At the r2SCAN level, SmMnSbO(1 0 1) surface (P4/nmm) shows a γ_surf of 0.94 J/m^2.

At the Boltzmann equation in the hybrid HSE06 level, cubic antiperovskite Mg₃SbN shows a ratio of coherences' conductivity κC to total lattice thermal conductivity at 300 K (Boltzmann equation, HSE06) of 3.34 %, a ratio of largest to smallest principal lattice thermal conductivity at 300 K from the phonon Boltzmann equation at the HSE06 level of 1.00, a lattice thermal conductivity along the least conductive direction at 300 K (BTE, HSE06) of 8.85 W m⁻¹ K⁻¹, a phonon ⟨Γ/ω⟩ at 300 K (HSE06, BTE) of 1.44 % and a directionally averaged HSE06 κL at 300 K of 8.85 W m⁻¹ K⁻¹.

According to r2SCAN, the (3 3 1) face of Hf₂TcAl intermetallic (Fm-3m) has a work function of 4.13 eV.

At the phonons at Γ and the response to a field (r2SCAN+rVV10) level, the silver cadmium aluminum telluride AgCdAlTe₃ (Cm) shows an εs (AMSET input) of 10.1 and an effective phonon energy for polar optical scattering of 22 meV.